Simulation summary

AuNa5BrCl3 (space group No. 8)
functional: PET-MAD-S 1.6 (machine-learned potential)
volume: 23.6 Å³/atom

Co4Ni5Pt (space group Amm2)
functional: PBEsol
remark: doubtful: it relaxed to a cell whose proportions differ from the given one's by over 8%
net moment: 1.03 μB/atom

Fe2CsSbP (space group No. 63)
functional: PET-OMat-S (machine-learned potential)
energy of formation: -0.22 eV/atom

rutile tin dioxide (space group No. 136), arsenic at the oxygen position (As_O), 12.5% As-doped
functional: HSE06
theoretical widest gap near the Fermi level: 0.630 eV
theoretical gap between filled and empty levels: 0.000 eV
lab value: undoped SnO2 (rutile, P42/mnm): band gap = 3.5 eV

Sc5In2Al intermetallic (space group No. 69), zinc at the aluminum position (Zn_Al), site fraction 1/4
functional: HSE03
density of states within about 0.4 eV of the Fermi level: 0.861 states/eV per atom

NpRh2Ge2 (space group I4/mmm)
functional: r2SCAN+SOC
net moment: 0.83 μB/atom

AlIn4As3Sb2 (space group No. 160)
functional: r2SCAN
volume: 29.9 Å³/atom

Al2B6N5P3 (space group No. 156)
functional: PET-OMat-S (machine-learned potential)
bulk modulus: 200 GPa

copper scandium indium oxide (Cu3ScIn2O6) (space group No. 12)
functional: MACE-MPA-0 (machine-learned potential)
transverse speed of sound in a polycrystal: 2.467 km/s
elastic Debye temperature: 343.4 K

Sc3Cu2Al intermetallic (space group No. 123)
functional: PBEsol
density of states within about 0.4 eV of the Fermi level: 0.750 states/eV per atom

CsHF2 (cesium bifluoride) (space group No. 12)
functional: WC
mean electron mass: 0.54 m_e

Hf3TaSb4 (space group R3)
functional: HISS
theoretical band gap: 0.00 eV

GeF2 (germanium difluoride) (space group No. 19), tin at the germanium position (Sn_Ge), 25% Sn-doped
functional: r2SCAN+rVV10
lattice constant a: 4.785 Å
lattice constant b: 4.971 Å

Mg3Y3Pt2Al intermetallic (space group No. 189), (10-10) slab, 19.3-Å-thick slab
functional: r2SCAN+SOC
work function: 3.17 eV

Sr3In4Al2 intermetallic (space group No. 12)
functional: PBEsol
bulk modulus: 39 GPa

α-Zr2N2S, (11-20) slab, 5.4-Å-thick slab
functional: HSE06
theoretical smallest direct gap: 1.718 eV

W2N3 (ditungsten trinitride) (space group No. 194)
functional: HSE06+D3(BJ)
density of states within about 0.4 eV of the Fermi level: 0.263 states/eV per atom

SrO2 (strontium peroxide) (space group No. 63), (100) slab, 12.9-Å-thick slab
functional: HSE06
surface energy: 0.39 J/m2

FeCo2Ni2 intermetallic (space group No. 166)
functional: MEAM (force field)
lowest optical phonon at the zone centre (negative if imaginary): 84.86 cm⁻¹

Mn2Sc2CSi2 (space group No. 139), (100) slab, 5.7-Å-thick slab
functional: r2SCAN+rVV10
density of states within about 0.2 eV of the Fermi level: 0.655 states/eV per atom
spin polarisation near the Fermi level: 2.88 %
largest spin moment on one atom: 3.207 μB

Nb4InGaB2 (space group P-6m2), Pb substituting for In, 1 in 4
functional: WC
remark: doubtful: it includes the strain energy of another functional's geometry
substitution energy: 0.25 eV

MoVSe2Te2 (space group Pm), sheet, 2 layers
functional: rVV10
cleavage energy: 0.47 J/m2

AcGaF6 (space group R-3m)
functional: PBEsol
energy of formation: -3.42 eV/atom

Cr4ZnC2P (space group P-6m2), In substituting for Zn, 1 in 4
functional: r2SCAN
remark: doubtful: the cells may be in different spin or electronic states, so their differences needn't come from the stated change
substitution energy: -1.87 eV

Ga4SeS3 (space group Cm)
functional: r2SCAN+D3(BJ)
mean distance from Se to its 3 nearest neighbours: 2.429 Å
mean distance from S to its 3 nearest neighbours: 2.335 Å

potassium indium phosphide (KInP) (space group No. 2)
functional: PBEsol
remark: doubtful: it relaxed to a cell whose proportions differ from the given one's by over 8%
volume: 28.4 Å³/atom

NbGe2 (space group P3212), Pt substituting for Ge, 1 in 18
functional: MACE-MPA-0 (machine-learned potential)
substitution energy: 0.12 eV

TaWCN (space group P-6m2), neutral Ta vacancy, 32-atom cell
functional: PBEsol
density of states within about 0.4 eV of the Fermi level: 0.244 states/eV per atom

NbV2W9 (space group Immm)
functional: PET-MAD-S 1.6 (machine-learned potential)
volume: 15.7 Å³/atom

PdAuCu3 (space group C2/c), (001) surface, 4.3 Å film
functional: r2SCAN
density of states within about 0.2 eV of the Fermi level: 0.423 states/eV per atom

Sn3S4Se2 (space group C2/m), sheet, 1 layer
functional: r2SCAN+D3(BJ)
ionization energy: 6.48 eV

titanium tungsten aluminum carbide (Ti3W3Al2C4) (space group No. 156), molybdenum at the titanium position (Mo_Ti) (site 3 of 3), 11.1% Mo-doped
functional: PBEsol
density of states within about 0.4 eV of the Fermi level: 0.445 states/eV per atom